formula	symmetry	case	method	workfunction [eV]
ZrNb2C2	R-3m	(01-15) surface	r²SCAN	4.02
Ba5Te3I3(010) slab	C2/m, #12	-	r²SCAN	2.05
Co3InSn2(0001) slab	P6/mmm, #191	-	r2SCAN+rVV10	4.61
MgZrGa2(211) slab	P4/mmm, #123	-	r²SCAN	3.73